Calculated properties

With r2SCAN, we obtain for an In atom (bonded to 5 O; 3.45 Å from the defect) at an O vacancy holding two H (charge +2; as one H on metal and a hydroxyl; the missing O was bonded to 2 In and 1 Ga; nearest metals Ga at 1.8 Å, In at 2.3 Å, In at 2.4 Å, Ga at 3.2 Å and In at 3.4 Å) in underdense amorphous InGaZnO4 of density 5.24 g/cm³ (remark: such values missed their lab check, which had only other elements; a learned potential made the glass) a quadrupole coupling C_Q of ¹¹⁵In of 185 MHz and a field-gradient asymmetry η of 0.78.
Calculations on a C atom (in C2H5Al; bonded to 3 H and C) of the adsorbed product of the step N-H* + N-AlEt2* → (N)2AlEt* + C2H6 (earlier: AlEt3 monomer binds at N-H and loses Et as C2H6) on NH2/H-terminated AlN(10-10) (one NH2 on each top-layer Al, one H on each top-layer N) (adsorption density 1.08 nm⁻²) with r²SCAN+rVV10 (remark: the product may have lower forms) yield a shortest bond length C-H of 1.09 Å, a longest bond length C-H of 1.10 Å, a bond length C-C of 1.54 Å and a height above the adsorbate-free surface's top heavy atom of 2.2 Å.
Calculations on the reaction P-O + H2O → P-OH + H-O of one molecule with one P-O bond in phosphosilicate glass with one P to eight Si (modelled as Si32P4O74) (at the bond with the lowest transition state found) with PBE0-D3(BJ) on r²SCAN+rVV10 geometries (remark: barely checked against measurements; the glass is a bond-switching model; probably about 0.2 eV too low, to judge by coupled cluster on molecules; a higher saddle may lie on the way; the H passes by way of another atom) yield an activation barrier (from the molecule's lowest state beside the bond) of 1.32 eV.
With harmonic transition-state theory on optB88-vdW//rev-vdW-DF2, we obtain for W(C2H5)F4* dissociation into WF4* and C2H5* on W(110) (remark: the same calculation in rev-vdW-DF2 missed its lab check on barriers) a log10 of the forward rate constant in s⁻¹ (200 °C) of 9.5, a log10 of the forward rate constant in s⁻¹ (300 °C) of 10.0, a log10 of the forward rate constant in s⁻¹ (400 °C) of 10.4 and a log10 of the backward rate constant in s⁻¹ (300 °C, per site at unit coverages) of 4.2.
Calculations on the reaction Hf-O + CH3OH → Hf-OCH3 + H-O of one molecule with one Hf-O bond in HfO2 in the amorphous state (search over bonds of this kind, lowest result) with rev-vdW-DF2 on r²SCAN+rVV10 geometries (remark: the same calculation in r2SCAN+rVV10 missed its lab check on reaction energies; a learned potential made the glass; the search is unsure in glasses with a metal; the attacked bond doesn't fully break) yield a reaction energy (from the free gas and the empty glass, negative if favourable) of 0.04 eV.
Calculations on 3C-SiC (F-43m) with B on 3.12% of the Si sites (1.5×10²¹ cm⁻³) (periodic array of neutral dopants, at the undoped r2SCAN lattice, no spin-orbit coupling) with TASK on r²SCAN geometries (remark: the same calculation in HSE06 missed its lab check) yield an optical effective mass of the holes of 0.675 m_e and a unscreened plasma energy of 1.76 eV.
Calculations on the (C_Si–Au_Si) defect complex in Si (charge 0, spin 1/2, about Cs symmetry, nucleus: Si with 3 Si at 2.34 to 2.40 Å and 1 Au at 2.47 Å, 3.75 Å from the atom with the most spin, mean of 2 alike) with HSE06 (remark: the isotropic part lacks core polarization) yield a principal ²⁹Si hyperfine value (smallest in size) of -22.5 MHz, a principal ²⁹Si hyperfine value (middle in size) of -24.3 MHz and a principal ²⁹Si hyperfine value (largest in size) of -44.7 MHz.
With B2GP-PLYP-D3(BJ)//ωB97X-D3(BJ), we obtain for the gas-phase dissociation NbOBr3 → NbOBr2 + Br (remark: not checked against measurements) a bond dissociation energy at 0 K of 3.96 eV.
Calculations on solid Ti(C11H19NSi)Cl2 (C11H19NSi has SMILES CC(C)(C)[N-][Si](C)(C)c1ccc[cH-]1) (molecular crystal, space group P-1, 2 formula units per primitive cell, an ordered model of a disordered crystal) with rev-vdW-DF2 yield a density of 1.401 g/cm³.
With HSE06+rVV10 on r²SCAN+rVV10 geometries, we obtain for Li adatom on free-standing 1L 1H-MoS2 with one top-face S atom exchanged for O (remark: not checked against measurements) a barrier to pass through the sheet from where it lands (from above) of 4.69 eV and a barrier to pass through the sheet from where it lands (from below) of 4.26 eV.
Calculations on a free-standing (010) slab of monoclinic (P21/c) Hf0.5Zr0.5O2 with 5 cation layers (interleaved Hf and Zr atomic planes, adsorbate-free) with HSE06 on r²SCAN+rVV10 geometries (remark: not checked against measurements; it may have no barrier to the lower form; only metastable) yield a surface energy (mean of both faces) of 1.70 J/m2, an energy relative to the bulk monoclinic (P21/c) phase of 562.9 meV per cation and a magnitude of the difference between its faces' vacuum levels of 0.17 eV.
Calculations on an O atom (bonded to 1 In, 2 Ga and 1 Zn; 2.76 Å from the defect) at interstitial H (charge -1; as H on metal; nearest metals Zn at 1.8 Å, In at 1.9 Å, Zn at 2.5 Å, In at 2.7 Å and Ga at 3.3 Å) in amorphous 3:1:2 indium-gallium-zinc oxide with LAK on r²SCAN geometries (remark: such values missed their lab check; a learned potential made the glass; usually not the lowest form at this charge; includes a lasting rearrangement of the glass) yield a quadrupole coupling C_Q of ¹⁷O of 3.04 MHz.